First-principles data

## 1T-CrS$_2$
r2SCAN+rVV10 results
compression modulus: 56 GPa

## RbSF$_5$ (#62)
r2SCAN shifted to the HSE06 gap results
n$_a$(589 nm): 1.43
refractive index n$_b$ at 589 nm: 1.55
n$_c$(589 nm): 1.54

## Ta$_2$Co$_3$Ni$_3$ (#47)
r²SCAN results
N(E$_F$) including spin-orbit coupling: 0.53 per eV per atom
atomization energy per atom with SOC: 5.53 eV atom⁻¹

## K$_2$TlAsCl$_6$ (#146)
r2SCAN+rVV10 results
electron mass m* in the basal (ab) plane: 0.91 m_e
electron m* (∥ c): 0.81 m_e

## Li$_2$CuHgF$_6$ (#14)
r2SCAN+U results
max. atomic-sphere spin moment m$_s$: 0.80 μ_B
energy change from the most favourable altermagnetic order to the most favourable competing order: -0.6 meV per magnetic atom

## Mn$_2$Pt$_9$Zn (#123)
r²SCAN results
zz component of the Zn electric-field-gradient tensor in its principal axis system: 0.13 ×10²¹ V/m²
Zn-site field-gradient asymmetry parameter: 0.00
Zn NQCC (absolute value): 0.391 MHz
highest Zn NQR frequency: 0.117 MHz

## Ni$_2$CoPdTe$_6$ (#146)
HSE results
calculated band-gap energy: 0.00 eV

## Sr3Mg4Pd4 (Immm)
r²SCAN results
real relative permittivity (n² − k²) at 633 nm: -8.5
imaginary dielectric function ε$_2$(633 nm): 11